Computed values

When a sheet of Mo2SeS3 (+1.6% uniaxial strain along a shortest lattice vector, other dimensions held) is calculated with PBEsol, the electron affinity (EA) is 4.18 eV.
When a free-standing 2D crystal of Mo$_2$SeTe$_3$ is calculated with r2SCAN (remark: doubtful), the electron affinity (EA) is 3.58 eV.
When a sheet of Sb2SeTe2 (+1.5% uniaxial strain along a shortest lattice vector) is calculated with PBE0@PBE (remark: doubtful), the electron affinity (EA) is 3.89 eV.
When a free-standing 2D crystal of BiSbSe$_3$ is calculated with PBEsol, the electron affinity (EA) is 4.99 eV.
We ran PBEsol on a free-standing 2D crystal of GaSbSeTe$_2$ (remark: doubtful) and found that its electron affinity (EA) is 5.01 eV.
When a free-standing 2D crystal of WMoO$_6$ (both in-plane lattice constants changed by +1.5%) is calculated with PBEsol (remark: doubtful), the electron affinity (EA) is 6.86 eV.
When a free-standing 2D crystal of AsSbSe$_2$Te is calculated with PBE (remark: doubtful), the electron affinity (EA) is 4.81 eV.
When a free-standing 2D crystal of hafnium disulfide (HfS$_2$) (both in-plane lattice constants changed by +1.5%) is calculated with PBE, the electron affinity (EA) is 5.02 eV.
When a free-standing 2D crystal of W$_2$SSe$_3$ is calculated with r2SCAN (remark: doubtful), the electron affinity (EA) is 3.60 eV.
When a sheet of GeSnS2Se2 (+2.4% uniaxial strain along a shortest lattice vector, other dimensions held) is calculated with r2SCAN, the electron affinity (EA) is 5.68 eV.
We ran PBE on a sheet of In3GaSe3S and found that its electron affinity (EA) is 4.12 eV.
We ran LDA on a sheet of SnSb2Te4 (+1.5% biaxial strain in its plane) and found that its electron affinity (EA) is 4.50 eV.